Simulation summary

crystal  system  method  remark  smallest interatomic distance between non-bonded adsorbate Ti and surface Cl atoms [Å]  largest Δr(Ti–Cl) upon adsorption [Å]
TiCl4 on Cl-terminated Si0.5Ge0.5(100)-(2×1), with one Cl per dimer atom  adsorbed as the whole molecule, 0.82 per square nanometre  r2SCAN+rVV10  one random arrangement of the alloy  3.72  0.006